Relaxed structures from a DFT study of the etch step (*O)2Si(OH)2 + H2O(g) → (*O)Si(OH)3 + *OH (H2O breaking the Si-O back bond, with a neighbouring group of the surface as the proton's relay; once the site has reacted with 1 H2O) on amorphous SiO2 with 1.4 free OH per nm²

They can include metastable forms, forms that only their symmetry keeps from distorting, and reference structures, such as a clean host or a free molecule. Many lattices were held, and may come from another functional. Learned potentials proposed many of the starting structures, and made any amorphous part.

A slab (12 H, 60 O and 29 Si atoms), relaxed in r2SCAN+rVV10 with the first 34 atoms held:
101
Lattice="12.0481 0 0 -0.1842 12.0409 0 0 0 25" pbc="T T F"
H 6.495 8.504 6
H 1.397 2.37 6.221
H 5.891 4.253 6.189
H 11.44 11.547 6.235
O 0.269 11.591 6.618
O 0.771 2.226 6.933
O 8.161 3.645 7.092
H 10.633 4.226 7.212
Si 6.606 3.958 7.436
Si 6.571 8.685 7.449
Si 0.771 0.764 7.654
O 7.192 10.182 7.744
H 2.94 4.14 7.884
Si 9.444 3.98 8.027
O 5.941 2.668 8.148
O 7.549 7.546 8.092
O 5.076 8.57 8.086
O 2.237 0.405 8.21
O 6.488 5.182 8.481
O 9.145 0.083 8.704
O 11.695 0.874 8.784
O 9.067 5.368 8.81
O 3.884 10.753 8.875
O 9.703 2.679 8.951
Si 7.654 6.183 8.968
Si 7.948 10.878 9.001
Si 3.326 0.06 9.347
Si 10.2 1.178 9.301
Si 4.285 9.267 9.312
O 8.806 9.659 9.647
O 2.968 8.441 9.835
O 6.863 11.426 10.101
O 5.329 9.28 10.562
O 2.308 11.819 10.685
Si 3.063 4.329 9.371
O 4.475 1.141 9.643
Si 5.365 2.467 9.627
O 3.124 5.914 9.588
O 4.434 3.711 10.024
O 1.836 3.66 10.2
O 6.708 2.368 10.542
O 7.351 6.412 10.539
Si 2.814 7.059 10.683
O 10.388 1.041 10.873
Si 9.137 9.5 11.271
O 1.4 6.741 11.387
O 9.155 3.227 11.576
O 11.787 3.238 11.62
Si 1.376 3.398 11.744
O 4.06 7.173 11.74
O 10.58 10.071 11.7
Si 7.064 11.585 11.697
Si 7.722 2.5 11.759
H 11.037 5.418 11.842
O 8.984 7.968 11.771
Si 10.507 2.31 11.864
Si 7.667 7.037 11.995
Si 5.013 8.468 11.968
Si 2.005 0.329 12.143
O 7.99 10.337 12.084
O 8.173 0.906 12.163
O 1.986 1.962 12.206
O 6.426 7.923 12.535
O 0.325 11.839 12.486
O 5.77 11.929 12.597
O 1.733 4.655 12.71
O 11.341 5.796 12.679
O 6.96 3.118 13.001
Si 1.114 6.227 13
O 4.327 9.5 12.977
Si 11.273 10.76 13.025
O 7.921 5.874 13.093
O 2.907 11.812 13.199
O 10.38 1.646 13.304
O 1.733 7.666 13.579
Si 9.142 0.612 13.912
O 0.011 9.645 13.874
O 10.033 11.389 13.91
Si 3.634 10.579 13.963
Si 6.203 0.104 14.254
H 10.918 2.816 14.348
Si 11.215 5.093 14.299
O 7.593 11.739 14.398
O 11.539 3.553 14.504
Si 7.236 2.744 14.568
O 0.492 5.916 14.603
Si 1.243 8.836 14.606
Si 8.158 5.573 14.677
O 6.052 1.641 14.84
O 8.63 1.955 14.809
O 2.527 9.823 14.836
O 9.76 5.46 14.873
O 4.85 11.218 14.874
O 7.362 4.234 15.211
O 7.75 6.834 15.611
H 6.827 7.058 15.753
O 0.808 8.413 16.085
H -0.054 7.982 16.233
H 9.469 7.497 16.474
O 10.323 7.697 16.882
H 10.171 8.483 17.416

A slab (12 H, 60 O and 29 Si atoms), relaxed in r2SCAN+rVV10 with the first 34 atoms held:
101
Lattice="12.0481 0 0 -0.1842 12.0409 0 0 0 25" pbc="T T F"
H 6.495 8.504 6
H 1.397 2.37 6.221
H 5.891 4.253 6.189
H 11.44 11.547 6.235
O 0.269 11.591 6.618
O 0.771 2.226 6.933
O 8.161 3.645 7.092
H 10.633 4.226 7.212
Si 6.606 3.958 7.436
Si 6.571 8.685 7.449
Si 0.771 0.764 7.654
O 7.192 10.182 7.744
H 2.94 4.14 7.884
Si 9.444 3.98 8.027
O 5.941 2.668 8.148
O 7.549 7.546 8.092
O 5.076 8.57 8.086
O 2.237 0.405 8.21
O 6.488 5.182 8.481
O 9.145 0.083 8.704
O 11.695 0.874 8.784
O 9.067 5.368 8.81
O 3.884 10.753 8.875
O 9.703 2.679 8.951
Si 7.654 6.183 8.968
Si 7.948 10.878 9.001
Si 3.326 0.06 9.347
Si 10.2 1.178 9.301
Si 4.285 9.267 9.312
O 8.806 9.659 9.647
O 2.968 8.441 9.835
O 6.863 11.426 10.101
O 5.329 9.28 10.562
O 2.308 11.819 10.685
Si 3.04 4.306 9.36
O 4.476 1.135 9.64
Si 5.355 2.468 9.624
O 3.1 5.892 9.578
O 4.412 3.702 10.025
O 1.798 3.584 10.123
O 6.691 2.365 10.543
O 7.323 6.438 10.53
Si 2.82 7.046 10.666
O 10.405 1.088 10.883
Si 9.13 9.486 11.271
O 1.42 6.757 11.391
O 9.129 3.24 11.555
O 11.783 3.282 11.698
Si 1.375 3.38 11.691
O 4.079 7.153 11.715
O 10.578 10.039 11.721
Si 7.067 11.58 11.697
Si 7.714 2.498 11.752
O 8.97 7.952 11.781
Si 10.492 2.358 11.899
Si 7.62 7.053 11.992
Si 4.992 8.47 11.959
Si 1.996 0.322 12.136
O 7.997 10.334 12.082
O 8.164 0.902 12.161
O 1.972 1.943 12.179
H 10.931 5.87 12.171
O 6.415 7.982 12.538
O 0.328 11.802 12.49
O 1.855 4.638 12.569
O 5.759 11.891 12.591
O 11.502 5.959 12.944
O 6.948 3.086 13.006
Si 1.215 6.169 12.999
O 4.25 9.475 12.964
Si 11.246 10.771 13.031
O 7.782 5.891 13.093
O 2.885 11.806 13.213
O 10.345 1.708 13.343
O 1.744 7.695 13.547
Si 9.135 0.647 13.92
O 10.025 11.42 13.909
O -0.048 9.662 13.951
Si 3.617 10.573 13.96
Si 6.195 0.073 14.244
O 9.759 4.872 14.387
O 7.587 11.728 14.385
Si 1.237 8.854 14.522
Si 7.186 2.71 14.577
Si 11.412 5.131 14.618
Si 8.259 5.369 14.551
O 0.912 5.702 14.61
O 6.002 1.602 14.83
O 8.577 1.932 14.863
H 11.021 2.972 14.875
O 2.495 9.832 14.865
O 4.845 11.175 14.868
O 11.758 3.584 14.996
O 7.28 4.211 15.205
O 8.344 6.611 15.626
O 11.011 6.325 15.922
H 10.069 6.6 16.02
H 7.555 7.022 15.986
H 11.653 7.109 15.962
O 0.699 8.259 15.981
H 1.396 7.766 16.432

A slab (12 H, 60 O and 29 Si atoms), relaxed in r2SCAN+rVV10 with the first 34 atoms held:
101
Lattice="12.0481 0 0 -0.1842 12.0409 0 0 0 25" pbc="T T F"
H 6.495 8.504 6
H 1.397 2.37 6.221
H 5.891 4.253 6.189
H 11.44 11.547 6.235
O 0.269 11.591 6.618
O 0.771 2.226 6.933
O 8.161 3.645 7.092
H 10.633 4.226 7.212
Si 6.606 3.958 7.436
Si 6.571 8.685 7.449
Si 0.771 0.764 7.654
O 7.192 10.182 7.744
H 2.94 4.14 7.884
Si 9.444 3.98 8.027
O 5.941 2.668 8.148
O 7.549 7.546 8.092
O 5.076 8.57 8.086
O 2.237 0.405 8.21
O 6.488 5.182 8.481
O 9.145 0.083 8.704
O 11.695 0.874 8.784
O 9.067 5.368 8.81
O 3.884 10.753 8.875
O 9.703 2.679 8.951
Si 7.654 6.183 8.968
Si 7.948 10.878 9.001
Si 3.326 0.06 9.347
Si 10.2 1.178 9.301
Si 4.285 9.267 9.312
O 8.806 9.659 9.647
O 2.968 8.441 9.835
O 6.863 11.426 10.101
O 5.329 9.28 10.562
O 2.308 11.819 10.685
Si 3.049 4.311 9.359
O 4.478 1.133 9.639
Si 5.358 2.465 9.624
O 3.135 5.899 9.559
O 4.414 3.697 10.028
O 1.802 3.616 10.137
O 6.694 2.36 10.543
O 7.312 6.443 10.526
Si 2.827 7.04 10.653
O 10.407 1.092 10.883
Si 9.132 9.482 11.273
O 1.421 6.71 11.352
O 9.124 3.241 11.558
O 11.773 3.296 11.69
Si 1.366 3.388 11.698
O 4.074 7.155 11.716
O 10.581 10.023 11.737
Si 7.07 11.579 11.697
Si 7.711 2.494 11.754
O 8.961 7.947 11.782
Si 10.49 2.362 11.899
Si 7.606 7.055 11.988
Si 4.985 8.475 11.96
Si 1.994 0.321 12.136
O 8 10.334 12.082
O 8.17 0.901 12.162
O 1.949 1.943 12.171
H 10.936 5.834 12.161
O 6.408 7.989 12.541
O 0.334 11.785 12.496
O 1.837 4.631 12.608
O 5.764 11.892 12.593
O 11.5 5.961 12.936
O 6.94 3.077 13.008
Si 1.214 6.179 12.977
O 4.243 9.485 12.956
Si 11.25 10.76 13.046
O 7.748 5.882 13.08
O 2.894 11.824 13.212
O 10.351 1.714 13.344
O 1.746 7.715 13.472
Si 9.138 0.649 13.919
O 10.028 11.424 13.91
O -0.052 9.662 13.986
Si 3.613 10.581 13.958
Si 6.199 0.067 14.248
O 9.736 4.891 14.371
O 7.592 11.727 14.387
Si 8.229 5.37 14.539
Si 1.249 8.837 14.51
Si 7.182 2.704 14.579
Si 11.383 5.175 14.61
O 0.894 5.762 14.621
O 6.004 1.594 14.84
O 2.483 9.842 14.849
O 8.579 1.935 14.86
H 11.027 3.011 14.865
O 4.847 11.17 14.868
O 11.755 3.635 14.985
O 7.267 4.207 15.203
O 8.305 6.618 15.608
H 1.224 7.163 15.791
O 10.939 6.379 15.889
H 7.518 7.057 15.939
O 0.822 8.058 15.906
H 9.986 6.623 15.981
H 11.562 7.179 15.966

A slab (12 H, 60 O and 29 Si atoms), relaxed in r2SCAN+rVV10 with the first 34 atoms held:
101
Lattice="12.0481 0 0 -0.1842 12.0409 0 0 0 25" pbc="T T F"
H 6.495 8.504 6
H 1.397 2.37 6.221
H 5.891 4.253 6.189
H 11.44 11.547 6.235
O 0.269 11.591 6.618
O 0.771 2.226 6.933
O 8.161 3.645 7.092
H 10.633 4.226 7.212
Si 6.606 3.958 7.436
Si 6.571 8.685 7.449
Si 0.771 0.764 7.654
O 7.192 10.182 7.744
H 2.94 4.14 7.884
Si 9.444 3.98 8.027
O 5.941 2.668 8.148
O 7.549 7.546 8.092
O 5.076 8.57 8.086
O 2.237 0.405 8.21
O 6.488 5.182 8.481
O 9.145 0.083 8.704
O 11.695 0.874 8.784
O 9.067 5.368 8.81
O 3.884 10.753 8.875
O 9.703 2.679 8.951
Si 7.654 6.183 8.968
Si 7.948 10.878 9.001
Si 3.326 0.06 9.347
Si 10.2 1.178 9.301
Si 4.285 9.267 9.312
O 8.806 9.659 9.647
O 2.968 8.441 9.835
O 6.863 11.426 10.101
O 5.329 9.28 10.562
O 2.308 11.819 10.685
Si 3.04 4.305 9.362
O 4.473 1.138 9.639
Si 5.358 2.467 9.624
O 3.092 5.893 9.577
O 4.411 3.701 10.024
O 1.798 3.606 10.146
O 6.691 2.366 10.544
O 7.32 6.438 10.53
Si 2.832 7.049 10.662
O 10.415 1.095 10.882
Si 9.132 9.477 11.271
O 1.433 6.763 11.408
O 9.122 3.236 11.56
O 11.772 3.3 11.705
Si 1.362 3.374 11.704
O 4.083 7.149 11.714
O 10.58 10.032 11.714
Si 7.072 11.572 11.698
Si 7.71 2.485 11.758
O 8.974 7.94 11.782
Si 10.486 2.361 11.901
Si 7.619 7.044 11.998
Si 4.997 8.473 11.962
Si 1.998 0.314 12.141
O 7.998 10.323 12.079
O 8.173 0.893 12.151
O 1.96 1.941 12.183
H 10.961 5.908 12.393
O 6.417 7.983 12.537
O 0.33 11.798 12.487
O 1.84 4.631 12.607
O 5.766 11.882 12.592
O 6.939 3.058 13.014
Si 1.271 6.17 12.989
O 4.234 9.47 12.952
Si 11.262 10.748 13.029
O 7.767 5.877 13.093
O 11.589 5.962 13.125
O 2.893 11.809 13.215
O 10.356 1.702 13.344
O 1.749 7.629 13.631
Si 9.147 0.629 13.926
O -0.012 9.626 13.904
O 10.044 11.408 13.907
Si 3.614 10.565 13.964
Si 6.205 0.049 14.248
O 9.724 4.846 14.36
O 7.601 11.709 14.376
Si 7.187 2.684 14.586
Si 8.228 5.359 14.565
Si 1.238 8.835 14.597
H 11.09 2.927 14.691
Si 11.338 5.12 14.747
O 1.055 5.58 14.726
O 6.011 1.572 14.845
O 8.585 1.914 14.862
O 11.789 3.566 14.894
O 2.497 9.827 14.862
O 4.856 11.149 14.864
O 7.259 4.183 15.211
H 1.289 6.249 15.387
O 8.273 6.584 15.643
O 11.103 6.196 15.988
O 0.823 8.249 16.043
H 7.481 6.826 16.128
H 0.031 7.682 16.122
H 10.172 6.365 16.196

A slab (12 H, 60 O and 29 Si atoms), relaxed in r2SCAN+rVV10 with the first 34 atoms held:
101
Lattice="12.0481 0 0 -0.1842 12.0409 0 0 0 25" pbc="T T F"
H 6.495 8.504 6
H 1.397 2.37 6.221
H 5.891 4.253 6.189
H 11.44 11.547 6.235
O 0.269 11.591 6.618
O 0.771 2.226 6.933
O 8.161 3.645 7.092
H 10.633 4.226 7.212
Si 6.606 3.958 7.436
Si 6.571 8.685 7.449
Si 0.771 0.764 7.654
O 7.192 10.182 7.744
H 2.94 4.14 7.884
Si 9.444 3.98 8.027
O 5.941 2.668 8.148
O 7.549 7.546 8.092
O 5.076 8.57 8.086
O 2.237 0.405 8.21
O 6.488 5.182 8.481
O 9.145 0.083 8.704
O 11.695 0.874 8.784
O 9.067 5.368 8.81
O 3.884 10.753 8.875
O 9.703 2.679 8.951
Si 7.654 6.183 8.968
Si 7.948 10.878 9.001
Si 3.326 0.06 9.347
Si 10.2 1.178 9.301
Si 4.285 9.267 9.312
O 8.806 9.659 9.647
O 2.968 8.441 9.835
O 6.863 11.426 10.101
O 5.329 9.28 10.562
O 2.308 11.819 10.685
Si 2.964 4.268 9.36
O 4.455 1.154 9.636
Si 5.327 2.49 9.615
O 2.833 5.839 9.663
O 1.756 3.408 10.045
O 4.375 3.73 10.005
O 6.657 2.371 10.535
O 7.333 6.429 10.537
Si 2.892 7.059 10.708
O 10.379 1.091 10.891
Si 9.124 9.472 11.271
O 4.288 7.057 11.549
O 9.071 3.23 11.567
Si 1.345 3.29 11.623
O 11.733 3.281 11.739
O 10.56 10.042 11.721
Si 7.042 11.552 11.698
Si 7.653 2.494 11.76
O 1.682 7.004 11.76
O 8.987 7.938 11.78
Si 10.426 2.347 11.917
Si 5.052 8.431 11.938
Si 7.65 7.032 12.003
Si 1.953 0.267 12.135
O 7.983 10.317 12.077
O 8.118 0.898 12.182
O 1.935 1.894 12.2
O 1.796 4.595 12.394
O 0.252 11.835 12.446
O 6.469 7.997 12.559
O 5.707 11.833 12.558
H 11.708 4.828 12.785
O 4.173 9.333 12.935
O 6.847 3.069 12.993
Si 11.19 10.8 13.032
O 7.781 5.863 13.109
Si 1.603 6.13 13.181
O 2.799 11.682 13.211
O 10.289 1.756 13.388
O 11.875 5.499 13.487
Si 9.039 0.656 13.915
Si 3.53 10.433 13.944
O 9.942 11.455 13.866
O -0.093 9.78 14
O 2.904 5.772 14.129
O 1.103 7.441 14.121
Si 6.106 0 14.219
O 7.507 11.701 14.375
O 9.594 4.685 14.477
Si 7.038 2.668 14.565
Si 8.111 5.317 14.598
O 5.875 1.534 14.787
O 8.447 1.922 14.848
H 3.033 6.437 14.81
Si 0.998 8.878 14.801
O 2.437 9.667 14.838
O 4.776 11.064 14.818
H 11.477 2.783 14.923
Si 11.116 4.947 14.915
O 7.097 4.169 15.202
O 11.839 3.58 15.339
O 8.261 6.528 15.675
O 11.228 6.097 16.043
H 7.494 7.011 15.99
H 10.373 6.517 16.229
O 0.546 8.717 16.349
H 0.22 7.831 16.544

A slab (12 H, 60 O and 29 Si atoms), relaxed in r2SCAN+rVV10 with the first 34 atoms held:
101
Lattice="12.0481 0 0 -0.1842 12.0409 0 0 0 25" pbc="T T F"
H 6.495 8.504 6
H 1.397 2.37 6.221
H 5.891 4.253 6.189
H 11.44 11.547 6.235
O 0.269 11.591 6.618
O 0.771 2.226 6.933
O 8.161 3.645 7.092
H 10.633 4.226 7.212
Si 6.606 3.958 7.436
Si 6.571 8.685 7.449
Si 0.771 0.764 7.654
O 7.192 10.182 7.744
H 2.94 4.14 7.884
Si 9.444 3.98 8.027
O 5.941 2.668 8.148
O 7.549 7.546 8.092
O 5.076 8.57 8.086
O 2.237 0.405 8.21
O 6.488 5.182 8.481
O 9.145 0.083 8.704
O 11.695 0.874 8.784
O 9.067 5.368 8.81
O 3.884 10.753 8.875
O 9.703 2.679 8.951
Si 7.654 6.183 8.968
Si 7.948 10.878 9.001
Si 3.326 0.06 9.347
Si 10.2 1.178 9.301
Si 4.285 9.267 9.312
O 8.806 9.659 9.647
O 2.968 8.441 9.835
O 6.863 11.426 10.101
O 5.329 9.28 10.562
O 2.308 11.819 10.685
Si 3.047 4.292 9.374
O 4.469 1.139 9.64
Si 5.369 2.459 9.625
O 3.076 5.882 9.573
O 4.423 3.697 10.028
O 1.821 3.632 10.223
O 6.706 2.331 10.533
O 7.296 6.424 10.522
Si 2.843 7.052 10.639
O 10.389 1.076 10.883
O 1.394 6.86 11.334
Si 9.126 9.438 11.266
O 9.1 3.199 11.617
O 11.762 3.233 11.725
O 4.076 7.123 11.699
O 10.579 9.997 11.693
Si 7.069 11.534 11.7
Si 7.689 2.446 11.778
Si 1.331 3.363 11.755
O 8.955 7.909 11.768
Si 10.464 2.322 11.927
Si 5.009 8.439 11.947
Si 7.619 6.997 11.998
O 7.996 10.29 12.078
Si 1.989 0.297 12.152
O 8.168 0.851 12.178
O 1.966 1.938 12.244
O 6.416 7.947 12.532
O 0.31 11.793 12.469
O 5.762 11.823 12.6
O 1.675 4.667 12.701
Si 1.038 6.201 12.787
O 4.209 9.433 12.906
O 6.855 2.981 13.008
Si 11.267 10.704 13.001
O 7.737 5.798 13.064
O 11.507 6.048 13.12
O 2.846 11.74 13.242
O 10.372 1.645 13.366
O 1.632 7.31 13.84
O 0.06 9.566 13.809
Si 9.136 0.576 13.922
O 10.047 11.348 13.897
Si 3.595 10.487 13.955
Si 6.011 12.009 14.259
O 7.598 11.65 14.395
Si 7.121 2.623 14.58
Si 7.967 5.403 14.64
Si 10.818 6.007 14.615
Si 1.212 8.711 14.588
O 9.549 4.998 14.656
O 8.548 1.885 14.829
O 2.509 9.657 14.818
O 5.978 1.483 14.858
H 11.399 2.458 14.942
O 4.834 11.066 14.857
O 10.201 7.469 14.993
O 7.127 4.108 15.212
H 10.809 8.075 15.447
O 7.564 6.617 15.617
H 8.206 7.34 15.614
O 11.946 5.539 15.685
O 11.377 2.889 15.81
H 11.929 4.564 15.847
H 10.425 2.997 15.941
O 0.571 8.324 16.031
H 0.699 7.406 16.317

A slab (12 H, 60 O and 29 Si atoms), relaxed in r2SCAN+rVV10 with the first 34 atoms held:
101
Lattice="12.0481 0 0 -0.1842 12.0409 0 0 0 25" pbc="T T F"
H 6.495 8.504 6
H 1.397 2.37 6.221
H 5.891 4.253 6.189
H 11.44 11.547 6.235
O 0.269 11.591 6.618
O 0.771 2.226 6.933
O 8.161 3.645 7.092
H 10.633 4.226 7.212
Si 6.606 3.958 7.436
Si 6.571 8.685 7.449
Si 0.771 0.764 7.654
O 7.192 10.182 7.744
H 2.94 4.14 7.884
Si 9.444 3.98 8.027
O 5.941 2.668 8.148
O 7.549 7.546 8.092
O 5.076 8.57 8.086
O 2.237 0.405 8.21
O 6.488 5.182 8.481
O 9.145 0.083 8.704
O 11.695 0.874 8.784
O 9.067 5.368 8.81
O 3.884 10.753 8.875
O 9.703 2.679 8.951
Si 7.654 6.183 8.968
Si 7.948 10.878 9.001
Si 3.326 0.06 9.347
Si 10.2 1.178 9.301
Si 4.285 9.267 9.312
O 8.806 9.659 9.647
O 2.968 8.441 9.835
O 6.863 11.426 10.101
O 5.329 9.28 10.562
O 2.308 11.819 10.685
Si 2.959 4.303 9.366
O 4.473 1.149 9.648
Si 5.326 2.511 9.626
O 2.997 5.893 9.569
O 4.329 3.712 10
O 1.733 3.651 10.226
O 7.334 6.414 10.536
O 6.583 2.61 10.631
Si 2.839 7.063 10.646
O 10.471 1.096 10.876
Si 9.118 9.477 11.292
O 1.409 6.906 11.385
O 9.128 3.249 11.54
Si 7.715 2.484 11.745
O 4.089 7.123 11.689
Si 7.092 11.596 11.675
Si 1.327 3.367 11.785
O 8.97 7.939 11.789
O 10.543 10.067 11.811
O 8.137 0.913 11.862
Si 10.436 2.33 11.92
O 11.765 3.221 11.869
Si 5.034 8.433 11.943
Si 7.655 6.991 12.012
O 7.977 10.32 12.087
Si 2.03 0.309 12.162
O 2.012 1.95 12.236
O 6.432 7.922 12.533
O 0.356 11.809 12.532
O 5.809 11.883 12.627
O 1.72 4.679 12.708
Si 1.109 6.217 12.83
O 4.27 9.437 12.923
O 7.795 5.807 13.105
Si 11.337 10.712 13.09
O 7.153 2.898 13.17
O 11.584 6.092 13.191
O 2.911 11.754 13.237
O 10.217 1.64 13.35
O 0.155 9.537 13.812
O 1.739 7.301 13.893
Si 3.674 10.512 13.957
Si 9.32 0.564 14.21
O 10.247 11.374 14.162
Si 6.277 0.013 14.257
O 7.714 11.72 14.318
Si 1.314 8.714 14.616
Si 7.342 2.576 14.747
O 9.64 5.013 14.684
Si 8.051 5.398 14.678
Si 10.886 6.048 14.67
O 2.594 9.687 14.84
O 4.923 11.096 14.858
O 6.145 1.477 14.984
O 10.245 7.504 15.038
O 8.735 1.806 15.212
O 7.289 4.085 15.321
H 10.856 8.128 15.462
H 8.261 7.347 15.633
O 7.642 6.606 15.663
H 10.458 2.916 15.789
O -0.053 5.597 15.769
H 11.887 4.663 16.066
O 0.67 8.347 16.065
O 11.338 3.001 16.19
H 0.75 7.42 16.336
H 11.271 2.556 17.04

A slab (12 H, 60 O and 29 Si atoms), relaxed in r2SCAN+rVV10 with the first 34 atoms held:
101
Lattice="12.0481 0 0 -0.1842 12.0409 0 0 0 25" pbc="T T F"
H 6.495 8.504 6
H 1.397 2.37 6.221
H 5.891 4.253 6.189
H 11.44 11.547 6.235
O 0.269 11.591 6.618
O 0.771 2.226 6.933
O 8.161 3.645 7.092
H 10.633 4.226 7.212
Si 6.606 3.958 7.436
Si 6.571 8.685 7.449
Si 0.771 0.764 7.654
O 7.192 10.182 7.744
H 2.94 4.14 7.884
Si 9.444 3.98 8.027
O 5.941 2.668 8.148
O 7.549 7.546 8.092
O 5.076 8.57 8.086
O 2.237 0.405 8.21
O 6.488 5.182 8.481
O 9.145 0.083 8.704
O 11.695 0.874 8.784
O 9.067 5.368 8.81
O 3.884 10.753 8.875
O 9.703 2.679 8.951
Si 7.654 6.183 8.968
Si 7.948 10.878 9.001
Si 3.326 0.06 9.347
Si 10.2 1.178 9.301
Si 4.285 9.267 9.312
O 8.806 9.659 9.647
O 2.968 8.441 9.835
O 6.863 11.426 10.101
O 5.329 9.28 10.562
O 2.308 11.819 10.685
Si 3.034 4.289 9.375
O 4.469 1.141 9.64
Si 5.365 2.465 9.626
O 3.055 5.88 9.573
O 4.413 3.7 10.024
O 1.81 3.626 10.225
O 6.697 2.358 10.54
O 7.298 6.416 10.529
Si 2.848 7.052 10.641
O 10.402 1.078 10.881
Si 9.13 9.439 11.263
O 1.413 6.871 11.369
O 9.104 3.196 11.625
O 11.761 3.235 11.748
O 4.094 7.115 11.688
O 10.584 9.989 11.704
Si 7.074 11.534 11.698
Si 7.692 2.442 11.78
Si 1.33 3.356 11.762
O 8.956 7.906 11.761
Si 10.466 2.313 11.943
Si 5.009 8.442 11.945
Si 7.615 7.004 12.001
O 8.004 10.289 12.075
Si 2.008 0.292 12.158
O 8.154 0.851 12.154
O 1.959 1.929 12.242
O 6.42 7.965 12.534
O 0.354 11.736 12.511
O 5.766 11.796 12.604
O 1.717 4.658 12.7
Si 1.095 6.191 12.819
O 4.194 9.418 12.908
O 6.874 2.979 13.023
Si 11.277 10.68 13.021
O 7.701 5.827 13.1
O 11.574 6.004 13.177
O 2.901 11.772 13.23
O 10.365 1.607 13.361
O 0 9.481 13.836
O 1.656 7.301 13.884
Si 3.605 10.497 13.947
O 10.065 11.317 13.931
Si 9.165 0.565 13.953
Si 6.027 11.987 14.258
O 7.616 11.628 14.389
H 10.516 8.33 14.526
Si 7.136 2.594 14.59
Si 10.738 6.084 14.57
Si 1.223 8.704 14.641
O 9.538 5.003 14.661
Si 7.952 5.369 14.651
O 9.986 7.535 14.682
O 8.552 1.856 14.846
O 2.481 9.711 14.794
O 5.985 1.459 14.858
O 4.855 11.038 14.86
O 7.125 4.08 15.233
H 8.045 7.373 15.514
O 7.592 6.543 15.718
O 11.757 5.81 15.815
O 0.697 8.348 16.117
H 0.454 7.409 16.228
H 11.221 5.687 16.631
H 8.949 6.084 17.279
O 9.785 5.915 17.742
H 9.857 6.619 18.393

A slab (12 H, 60 O and 29 Si atoms), relaxed in r2SCAN+rVV10 with the first 34 atoms held:
101
Lattice="12.0481 0 0 -0.1842 12.0409 0 0 0 25" pbc="T T F"
H 6.495 8.504 6
H 1.397 2.37 6.221
H 5.891 4.253 6.189
H 11.44 11.547 6.235
O 0.269 11.591 6.618
O 0.771 2.226 6.933
O 8.161 3.645 7.092
H 10.633 4.226 7.212
Si 6.606 3.958 7.436
Si 6.571 8.685 7.449
Si 0.771 0.764 7.654
O 7.192 10.182 7.744
H 2.94 4.14 7.884
Si 9.444 3.98 8.027
O 5.941 2.668 8.148
O 7.549 7.546 8.092
O 5.076 8.57 8.086
O 2.237 0.405 8.21
O 6.488 5.182 8.481
O 9.145 0.083 8.704
O 11.695 0.874 8.784
O 9.067 5.368 8.81
O 3.884 10.753 8.875
O 9.703 2.679 8.951
Si 7.654 6.183 8.968
Si 7.948 10.878 9.001
Si 3.326 0.06 9.347
Si 10.2 1.178 9.301
Si 4.285 9.267 9.312
O 8.806 9.659 9.647
O 2.968 8.441 9.835
O 6.863 11.426 10.101
O 5.329 9.28 10.562
O 2.308 11.819 10.685
Si 3.063 4.33 9.371
O 4.475 1.141 9.642
Si 5.365 2.467 9.627
O 3.126 5.915 9.587
O 4.434 3.711 10.024
O 1.836 3.661 10.199
O 6.708 2.369 10.541
O 7.351 6.413 10.539
Si 2.815 7.058 10.683
O 10.387 1.041 10.873
Si 9.137 9.502 11.271
O 1.401 6.74 11.385
O 9.156 3.228 11.575
O 11.787 3.237 11.618
Si 1.376 3.399 11.744
O 4.061 7.173 11.74
O 10.581 10.071 11.701
Si 7.064 11.587 11.697
Si 7.722 2.502 11.758
H 11.035 5.421 11.84
O 8.984 7.969 11.771
Si 10.507 2.311 11.863
Si 7.667 7.038 11.995
Si 5.013 8.468 11.968
Si 2.004 0.33 12.143
O 7.991 10.339 12.084
O 8.172 0.908 12.162
O 1.987 1.963 12.205
O 6.426 7.923 12.535
O 0.324 11.841 12.486
O 5.769 11.93 12.595
O 1.733 4.655 12.71
O 11.341 5.797 12.678
O 6.96 3.123 12.998
Si 1.113 6.227 12.998
O 4.327 9.5 12.977
Si 11.272 10.762 13.026
O 7.924 5.874 13.092
O 2.906 11.812 13.199
O 10.379 1.647 13.303
O 1.728 7.669 13.575
Si 9.141 0.615 13.912
O 0.01 9.65 13.878
O 10.031 11.391 13.91
Si 3.634 10.58 13.963
Si 6.202 0.107 14.253
H 10.918 2.816 14.348
Si 11.215 5.093 14.298
O 7.592 11.743 14.398
O 11.541 3.552 14.5
Si 7.233 2.749 14.565
O 0.492 5.916 14.601
Si 1.243 8.838 14.606
Si 8.159 5.575 14.676
O 6.05 1.645 14.836
O 8.628 1.96 14.805
O 2.527 9.823 14.836
O 9.76 5.458 14.873
O 4.849 11.22 14.872
O 7.358 4.239 15.209
O 7.75 6.84 15.605
H 6.828 7.062 15.75
O 0.809 8.41 16.084
H -0.059 7.99 16.226
H 9.444 7.55 16.449
O 10.303 7.741 16.852
H 10.165 8.53 17.384
